Calculated properties

compound, symmetry, case, theory, remark, lattice thermal conductivity at 300 K with a boundary scattering length of 20 nm [W m-1 K-1], lattice thermal conductivity at 300 K with a boundary scattering length of 100 nm [W m-1 K-1], lattice thermal conductivity at 300 K with a boundary scattering length of 1000 nm [W m-1 K-1]
wurtzite AlN, P63mc, "O on N's site, charge +1, no free-carrier scattering, 1e20 defects/cm³, averaged over directions", r2SCAN + T-matrix and Boltzmann transport, this method missed its lab check on dopants that give free carriers; the defect's scattering is probably a little low, 34.1, 89.1, 191